Simulation summary

Zr₂GeSiTe₈ (Pmmm); PBEsol; mean density of states in a window of roughly ±0.4 eV centred on EF: 0.609 states/eV per atom